Computed values

InGaZnO4 (space group P2/m), Hg on Ga's site, Ga and Zn ordered in rows, charge -1, atom: Ga with 5 O at 1.88 to 1.97 Å, 3.2 Å from the defect | r²SCAN ΔSCF (remark: such values missed their lab check, which had only other elements) | Ga 2p XPS chemical shift relative to the defect-free host -0.63 eV | initial-state contribution to the Ga 2p core-level shift relative to the perfect crystal -0.61 eV | final-state relaxation contribution to the Ga 2p BE shift from the perfect-lattice value -0.02 eV